Compound; System; Functional; Remark; Gibbs energy of the product complex relative to the separated reactants (25 °C) [kJ/mol]
Ge-Si bond oxidation by H₂O₂ + NH₃ in water (SiGe, cluster model Ge(SiH₃)₃-SiH₃); stepwise oxidation by 1 molar preassociated etchant with 3 added explicit waters; r²SCAN-D4/SMD//B3LYP-D4; this method missed its lab check; -371.1
the aqueous cleavage of the Si-Ge bond of Si(GeH3)(OH)2-GeH3 (a cluster model of SiGe) by HF2⁻; 1 further explicit water, etchant at 1 mol/L, associative path; PBE0-D3(BJ)/SMD//B3LYP-D4; "this method missed its lab check; with so few waters the separated reactants lie too high, so the etchant seems too reactive"; -69.9
the aqueous oxidation of the Ge-H bond of GeH(GeH3)2-H (a cluster model of germanium) by Br2; 3 further explicit waters, etchant at 1 mol/L, one-step oxidation; ωB97M-V/SMD//B3LYP-D4; this method missed its lab check; -203.4
cleavage of the Sn–O bond by H₂O₂ (O–O bond retained) in water for the Sn(OH)₂F-OSn(OH)₃ cluster model of SnO₂; 3 additional explicit water molecules, 1 M etchant, pathway in which the metal first binds the incoming group; ωB97M-V/C-PCM//B3LYP-D4; "this method missed its lab check; includes the metal's uptake of water; the metal may hold too few waters; forms with a further bridge, which can be much lower, were left out"; -61.0
SiH₃-SiH₃/OH⁻ etch reaction (silicon cluster model, Si-Si bond breaking, aqueous); 6 added explicit waters, c(etchant) = 1 mol/L, along the associative path; LC-ωPBE-D3(BJ)/SMD//B3LYP-D4; this method missed its lab check; -69.2
hydrolysis of the Sc–N bond in the ScN cluster model Sc(OH)₂(H₂O)-NHSc(OH)₂(H₂O) by H2O in aqueous solution; neat H₂O, hydrolytic route, 3 added explicit H₂O; r²SCAN-D4/SMD//B3LYP-D4; "this method missed its lab check; includes the metal's uptake of water; the metal may hold too few waters; forms with a further bridge, which can be much lower, were left out"; -128.5
reaction of H₃O⁺(aq) with the SiO₂ model cluster SiF₃-OSi(OH)₃ that hydrolyzes the Si–O bond; etchant 1 mol dm⁻³, 1 additional explicit solvent water, associative mechanism; PBE0-D3(BJ)/SMD//B3LYP-D4; "this method missed its lab check; with so few waters the separated reactants lie too high, so the etchant seems too reactive"; 50.6
the aqueous cleavage of the Si-Si bond of SiF2-Si on an edge of a ten-atom cage cut from silicon and capped with H, as on a (100) face (a cluster model of silicon) by NH2O⁻; 3 further explicit waters, etchant at 1 mol/L, associative path; LC-ωPBE-D3(BJ)/SMD//B3LYP-D4; this method missed its lab check; -128.4